First-principles data

Task: estimate the HSE06 result for BeZn2Te2Se (space group Cm).
Answer: bulk modulus 55 GPa

Q: What does rVV10 give for the point defect Al_{Zn} in Cu2ZnSnO4 (space group Pmm2, no. 25) (1 in 4)?
A: The max. atomic spin moment m_s is 0.535 μ_B.

Q: What does HSE12s give for a (001)-cut slab of Y3AlSe2 (about 13 Å thick (on the ordered crystal's own axes)) (remark: doubtful)?
A: The electron work function is 2.6 eV.

Q: What does PBEsol give for SrFeSn3 (space group Fmm2, no. 42)?
A: The net magnetic moment μ is 0.2 μB/atom.

Q: What does r2SCAN give for the (11-20) surface of RbSnInCl6 (space group P312) (3.5 Å film)?
A: The conduction band minimum below the vacuum level is 3.8 eV.

Task: estimate the PBEsol result for a neutral Ge-on-In antisite in Sr5InGe2 (space group Fmmm) (32-atom cell, from the pure elements).
Answer: ΔE_f -0.4 eV

Q: What does r2SCAN+rVV10 give for Cs2IBr3F2 (space group I4mm, no. 107)?
A: The effective mass of electrons is 0.45 m₀.

Q: What does OFR2 give for MnP-type VS?
A: The computed E_g is 0.0 eV.

Task: estimate the LDA (VWN) result for Ta2WB6 (space group R-3m, no. 166) (remark: doubtful: it includes the strain energy of another functional's geometry).
Answer: mixing energy relative to TaB2 and WB2 in the P6/mmm structure 3.577 meV atom⁻¹

Task: estimate the PBEsol result for HgZnS2 (space group Pmc21, no. 26).
Answer: bulk modulus 68 GPa

Task: estimate the PBEsol result for the (0 0 1) surface plane of β-TiCu4 (12.8 Å film).
Answer: surface formation energy 2.1 J/m^2

Q: What does PET-OMat-S (machine-learned potential) give for the neutral point defect N_{i} in Sr3MnN3 (space group Cmcm, no. 63) (28-atom cell, from the pure elements)?
A: The ΔE_f is 0.2 eV.

Task: estimate the mBEEF result for Ca2Fe3RuSi2P2 (space group C2, no. 5) (remark: doubtful: it includes the strain energy of another functional's geometry).
Answer: E_f -0.6 eV atom⁻¹

Task: estimate the LDA result for the neutral point defect Sc_{Ca} in CaScAu4Al2 (space group R-3m, no. 166) (32-atom cell, from the pure elements) (remark: doubtful: it includes the strain energy of another functional's geometry).
Answer: ΔE_f 0.4 eV

Task: estimate the LDA result for the neutral point defect H_{i} in TiGeO4 (space group Cmmm, no. 65) (24-atom cell) (remark: doubtful).
Answer: total magnetic moment per cell 0.000 μ_B and max. atomic spin moment m_s 0.000 μ_B

Task: estimate the HSE06 result for CsSnSbBr6 (space group P312, no. 149).
Answer: computed E_g 3.2 eV

Q: What does PET-OMAD-S (machine-learned potential) give for CuAl8 (space group I4/mmm, no. 139)?
A: The bulk modulus is 81 GPa.

Q: What does rev-vdW-DF2 give for SrAlInGe2O8 (space group P3, no. 143) (remark: doubtful)?
A: The reciprocal of the direction-averaged inverse hole effective mass is 6.344 m₀.

Task: estimate the PET-OMat-S (machine-learned potential) result for the (11-20) surface of PbSnSe2 (space group R-3m) (8.5 Å film).
Answer: surface formation energy 0.2 J/m^2

Q: What does PET-OMat-S (machine-learned potential) give for Sc6Te5 (space group C2/m)?
A: The highest Γ-point phonon frequency of the simulation cell is 213.4 cm-1.

Q: What does SevenNet-l3i5 (machine-learned potential) give for the (0 1 0) surface plane of Rh6NiAl5 (space group Cmmm, no. 65) (6.3 Å film)?
A: The surface formation energy is 1.9 J/m^2.

Task: estimate the r2SCAN result for MoCo8 (space group I4/mmm, no. 139).
Answer: near-Fermi-level density of states (DOS, window half-width ≈ 0.4 eV) 1.000 states/eV per atom, spin polarization P close to the Fermi level -28.19 % and max. atomic spin moment m_s 1.801 μ_B

Q: What does SG4 give for the (1 0 0) surface plane of BeOsSi (space group I4mm, no. 107) (8.9 Å film)?
A: The electron work function is 4.5 eV.

Task: estimate the r2SCAN result for HfS2 (space group Fd-3m) (remark: doubtful).
Answer: a-axis length 10.33 angstrom